Calculated properties

crystal & symmetry & case & functional & result & lab value \\
\hline
NbN & P6$_3$mc & - & PET-OMAD-S (machine-learned potential) & min. optical phonon freq. at Γ (imag. as negative) 111.8 1/cm & - \\
CdZnTe2 & P3m1 & -0.75% uniaxial strain along [11-20] & PET-MAD-S 1.6 (machine-learned potential) & min. optical phonon freq. at Γ (imag. as negative) 33.46 1/cm & - \\
wurtzite GaN & P63mc & - & DFT-PBEsol & min. optical phonon freq. at Γ (imag. as negative) 136.4 1/cm; mean clamped-ion dielectric constant 5.902 & electronic permittivity = 5.35 (wurtzite, high-frequency) \\
In2GeSiO7 & Cm & +0.75% biaxial strain in the (100) plane & MACE-MPA-0 (machine-learned potential) & min. optical phonon freq. at Γ (imag. as negative) 97.00 1/cm & - \\